Task: estimate the PBE0-D3(BJ)/SMD//B3LYP-D4 with no outer waters result for the aqueous conversion of [MoO2(C6H4NO2)(OH)(H2O)] (distorted octahedral, singlet, ligand bound by 1 carboxyl O and 1 ring N) to [MoO2(C6H4NO2)(OH)] (trigonal bipyramidal, singlet, ligand bound by 1 carboxyl O and 1 ring N) (balanced by liquid water; ligand, in any protonation state: picolinate) (remark: not checked against measurements).
Answer: standard Gibbs energy change at 25 °C 5.6 kJ/mol

Q: What does PBE0-D3(BJ)/SMD//B3LYP-D4 with no outer waters give for the aqueous conversion of [Ni(C2H4NO2)2(H2O)2] (octahedral, triplet, ligand bound by 2 amine N and 2 carboxyl O) to [Ni(C2H4NO2)2(H2O)3] (octahedral, triplet, ligand bound by 2 amine N and 1 carboxyl O) (balanced by liquid water; ligand, in any protonation state: glycinate) (remark: not checked against measurements)?
A: The standard Gibbs energy change at 25 °C is 24.3 kJ/mol.